{"compound": "fcc copper(111) surface", "system": "t_film = 8.3 Å", "expt.": "work function = 4.94 eV (single crystal, (111) face, clean surface)", "method": "DFT-PBEsol", "work function [eV]": 4.89}
{"compound": "Heusler SnTiRu2(110) surface", "space_group": "Fm-3m", "system": "t_film = 6.6 Å", "method": "DFT-r2SCAN", "work function [eV]": 4.35}
{"compound": "orthorhombic MoWGe2Si2(100) surface", "space_group": "Cmmm", "system": "t_film = 4.7 Å", "method": "DFT-PBE", "work function [eV]": 4.62}
{"compound": "corundum-type titanium(III) oxide(0001) surface", "space_group": "R-3c", "system": "t_film = 4.7 Å", "expt.": "Ti2O3 (R-3c): work function = 3.9 eV (single crystal, (10-12) face, UHV cleaved)", "method": "DFT-PBE", "work function [eV]": 3.33}